First-principles data

At the vdW-DF-C09 level, a (11-20)-oriented trigonal YGa3Al2 surface in P-3m1 (6.8 Å slab) (remark: doubtful: it includes the strain energy of another functional's geometry) shows a surface energy σ of 1.2 J m-2.

At the r2SCAN meta-GGA level, Re substituting for Y in 2H-YCuO2 in P63/mmc (1 in 8) shows a total spin moment per cell of 2 μ_B and a largest local spin magnetic moment μ_spin of 1.649 μ_B.

According to r2SCAN meta-GGA, monoclinic Sr3Cu4Al2 in C2/m has a formation enthalpy of -0.2 eV per atom.

According to HSE06 hybrid DFT, a Sn_Ga center (next to 2 As and 2 P) in orthorhombic Ga2Al4P3As3 in Pmm2 (1/4 substitution) has a theoretical maximum bandgap in the neighbourhood of the Fermi energy of 1.600 eV and a theoretical energy gap between occupied and unoccupied states of 0.000 eV.

According to r2SCAN meta-GGA, a (11-20)-oriented hexagonal Nb4AlSiC2 surface in P-6m2 (6.3 Å slab) has a density of electronic states g(E) within roughly 0.2 eV on either side of the Fermi level of 0.530 states/eV per atom.

At the HSE06 hybrid DFT level, rhombohedral Y2Sc5InN8 in R3m shows a theoretical maximum bandgap in the neighbourhood of the Fermi energy of 1.183 eV and a theoretical energy gap between occupied and unoccupied states of 1.183 eV.

According to HSE06 hybrid DFT, monoclinic Mg5YAg6 in P2/m has a density of electronic states g(E) within roughly 0.4 eV on either side of the Fermi level of 0.292 states/eV per atom.

According to r2SCAN+D3(BJ), P substituting for S (site 2 of 2) in a sheet of Sn3S5Se (1 in 20) has a total spin moment per cell of 1 μ_B and a largest local spin magnetic moment μ_spin of 0.298 μ_B.